r2SCAN+rVV10 predicts that rhombohedral ClZr [R-3m, no. 166] has a width of the photon-energy interval showing hyperbolic behaviour of 0.00 eV, a C*_ab of 6, a CIELAB L* of 66, a red–green coordinate a* of -1, a b* (yellowness/blueness) of -6 and a total solar absorptance of a smooth, flat surface of 65 %.
r2SCAN+rVV10 gives cubic BaF2 [Fm-3m] an enthalpy of formation of -4.22 eV per atom. Experimentally, BaF2 (Fm-3m) has a formation enthalpy of -286.5 kcal/mol.